DFT results

[PBEsol on HSE06 geometries] quartz (silicon(IV) oxide) [#154], V_O center, charge +1, spin 1/2, about C1 symmetry (remark: this charge is never the stable one): integrated spin density summed over all O sites = 0.27 electrons, integrated spin density summed over all Si sites = 0.72 electrons